PBEsol on rescaled r2SCAN geometries predicts that cleavage through a sheet of Ga on Mo sites in the (100) plane of Mo (Im-3m) (2.52 Ga per nm² or 1 per 4 primitive cells of the plane, neutral cell, cut between atomic planes 1.58 Å apart) (remark: the same calculation in r2SCAN missed its lab check; may be of another magnetic state) has a change in the relaxed work of separation per Ga atom (its segregation energy from the crystal to the new surface, negative if it embrittles) of -1.85 eV and a relative change in the relaxed work of separation (from the pure crystal's) of -10.7 %. RPBE on rescaled r2SCAN geometries predicts that (111) cleavage through a layer of substitutional Ga on Ir sites in cubic Ir (Fm-3m) (Ga areal density 3.91 nm⁻², i.e. 1 per 4 in-plane primitive cells, uncharged cell, interlayer spacing 2.22 Å at the cut) (remark: the same calculation in r2SCAN missed its lab check) has a change in the relaxed work of separation per Ga atom (its segregation energy from the crystal to the new surface, negative if it embrittles) of -0.55 eV and a relative change in the relaxed work of separation (from the pure crystal's) of -8.2 %.